Calculated properties

## tetragonal Nd1 Pt2 Si2 [I4/mmm]
mBEEF results
net magnetization: 0.70 μB/atom

## Cr$_{2}$LuYO$_{8}$ [#119], superlattice with a 1 + 1 repeat
DFT-HSE06 results
net magnetization: 0.17 μB/atom